First-principles data

Calculations on the Ru + Cd system (two neutral atoms in free space) (lowest of the calculated electronic states) with scalar-relativistic r²SCAN yield an E(HOMO) at a distance of 0.8 Å of -5.04 eV, an E(HOMO) at a distance of 0.9 Å of -5.05 eV, an E(HOMO) at a distance of 1 Å of -4.91 eV, an E(HOMO) at a distance of 1.1 Å of -4.80 eV, an E(HOMO) at a distance of 1.2 Å of -4.21 eV and an E(HOMO) at a distance of 1.3 Å of -4.06 eV.